Compound & Symmetry & Functional & Compression modulus [GPa] \\
\hline
scandium indium telluride (Sc$_3$In$_2$Te$_6$) & C2/m & DFT-r2SCAN & 33 \\
Sr$_3$Cu$_2$Fe$_2$O$_5$Se$_2$ & I4/mmm & DFT-r2SCAN & 99 \\